DFT results

Compound	Space group	Case	Method	Remark	Result
zinc-blende GeSi	No. 216	Ta at the Si position, off-center tantalum in the +1 charge state, interstitial-like with an adjacent vacancy, ordered host model	HSE06	from a small supercell, whose images affect the defect strongly	on-site force constant of Ta along the softest direction 13.0 eV/Å²; middle eigenvalue of the on-site force-constant matrix of Ta 16.2 eV/Å²; on-site force constant of Ta along the stiffest direction 18.2 eV/Å²
AlCl3 adsorbed on fluorinated monoclinic HfO2(001), with 7.6 bridging F per nm²	-	coverage 0.95 per nm², intact	ωB97M-V//r²SCAN+rVV10	not checked against measurements; one of several forms of this termination; counts from the monomer, though the vapour can be largely dimers; the surface is metastable, as it has a lower form	E_slab+ads − E_slab − E_ads,free -2.48 eV
methylated amorphous SiO2 (a model of SiOCH), with 2.8 Si-CH3 and 1.4 OH per nm²	-	reaction [C4H9O3P]H* + RuCp2 → [C4H9O3P]Ru(C5H5)* + CpH (RuCp2 = bis(cyclopentadienyl)ruthenium) at a full inhibitor layer of butylphosphonic acid (bound by BuPO3H2 + OH* → PC4H10O3* + H2O; 0.7 per nm²), 1.45 nm² cell	optB88-vdW//r²SCAN+rVV10	not checked against measurements; one patch of a glass that a learned potential made; the slab may have a lower form	TS energy relative to separated reactants 1.15 eV; ΔE‡ (from the adsorbed state) 2.08 eV; reaction energy from the separated reactants to the adsorbed products 0.18 eV; ΔE_rxn (separated reactants → separated products) 1.49 eV
one Co atom on free-standing pristine monolayer GaS	-	-	RPBE on r²SCAN+rVV10 geometries	not checked against measurements	ΔE‡ for passage through the sheet from the most stable site 1.87 eV
a-In–Ga–Zn–O with cation ratio In:Ga:Zn = 3:1:2	-	O atom (bonded to 1 Ga and 3 Zn at 1.83 to 2.07 Å), non-defective cell, melt-quench realization 4	r2SCAN	such values missed their lab check; a learned potential made the glass; the sign means little, as η is near 1	C_Q(¹⁷O) 2.38 MHz; EFG tensor asymmetry 0.95
Pd5AgP	No. 123	-	RPBE	-	lattice constant a 3.9978 Å; c-axis length 7.0477 Å
bare α-Al2O3(0001)	-	ordered monolayer of the phosphonic acid C6H7O3P (R-PO(OH)2 → RPO3H* + H*, R = phenyl, H* on a surface anion), 2.56 molecules per nm², 1 per cell	r²SCAN+rVV10 on rev-vdW-DF2 geometries	not checked against measurements; protons moved, so the layer isn't quite the equation's product; includes a rearrangement of the surface	SAM formation energy per molecule vs the unfunctionalized surface and gas-phase precursor (negative if exothermic) -4.93 eV
SiI3CH3* → SiI2CH3* + I* on the Si-terminated (10-11) surface of hexagonal MoSi2	-	-	rev-vdW-DF2	the surface itself rearranges	r(Si···I) of the scissile bond in the transition structure 2.72 Å; imaginary frequency of the transition state (magnitude, rigid slab) 18 1/cm; net QTAIM charge on the adsorbate in the transition state -0.18 e; zero-point energy contribution to the forward activation barrier -0.02 eV
PtSi	No. 62	randomly distributed substitutional Si on Pt sites, concentration 12% on the platinum sublattice, 6.0 per 100 sites overall, frozen ions, orientationally averaged	LDA + Kubo-Greenwood on PBEsol geometries	not checked against measurements; the perfect host distorts too; part may come from the host's own distortion; many defects may have changed form on relaxing	residual electrical resistivity 156 uOhm cm; residual resistivity per unit defect concentration 26 μΩ cm per % of sites
gas-phase DEA channel Zr(GeH3)Cl3 + e⁻ → ZrCl3 + GeH3⁻	-	-	ωB97M-V//ωB97X-D3(BJ)	not checked against measurements	0 K thermochemical limit for the reaction 0.64 eV
F-decorated O vacancy near the interface of amorphous HfO2 on amorphous In3GaZn2O8	-	at a depth of 6.4 Å in amorphous In3GaZn2O8 from interface 1	HISS	one site in one model; not checked against measurements	F binding energy at fixed charge state q = +1 (free-atom reference, positive = bound) 6.12 eV
TiSi	Pnma	Ti on Si's site	r²SCAN + defect scattering theory	not checked against measurements; only the initial slope, as a whole at.% may add far less; it's magnetic in only some functionals	Tr(Δρ0)/(3c) (c → 0) 73.0 μΩ cm per at.%; a-axis residual resistivity per atomic percent in the dilute limit 75.1 μΩ cm per at.%; residual resistivity increase per at.% of defects along [010], dilute limit 70.7 μΩ cm per at.%; specific residual resistivity along the c axis (dilute limit) 73.4 μΩ cm per at.%
Si	No. 227	(111) CTB, εxx = εyy = +2% with x and y in the plane, one per 34 Å in a periodic cell	r2SCAN	not checked against measurements; a shift away from the gap comes only from the repetition	calculated bandgap narrowing -0.012 eV; VBM shift relative to the perfect crystal -0.005 eV; conduction band minimum relative to that of the pristine bulk 0.006 eV
aqueous conversion of [Co(C2H5O7P2)(H2O)4]⁻ (octahedral, quartet, ligand bound by 2 phosphoryl O, protonated at alcohol O and phosphoryl O) to [Co(C2H5O7P2)(H2O)3]⁻ (trigonal bipyramidal, quartet, ligand bound by 2 phosphoryl O, protonated at alcohol O and phosphoryl O)	-	balanced by liquid water; ligand, in any protonation state: 1-hydroxyethane-1,1-diphosphonate	LC-ωPBE-D3(BJ)/SMD//B3LYP-D4 with no outer waters	not checked against measurements	ΔG⦵ at 25 °C 2.3 kJ mol⁻¹
the gas-phase dissociative electron attachment e⁻ + SiF2(NEtMe) → SiF2 + NEtMe⁻	-	-	ωB97M-V//ωB97X-D3(BJ)	not checked against measurements	0 K thermochemical limit for the reaction 1.26 eV
Mo2N	I41/amd	dissolved Mn, rich limits set by the pure elements or spontaneous vacancies, ignoring other compounds	r2SCAN	not checked against measurements; the host's order may not be its lowest; the perfect host can distort, which makes this less sure; a lower, rearranged form of the interstitial may be missing; this route is in doubt	equilibrium activation energy for diffusion by the interstitial mechanism, relative to its most stable site (Mo-rich limit) 5.68 eV; equilibrium activation energy for diffusion by the interstitial mechanism, relative to its most stable site (N-rich limit) 5.70 eV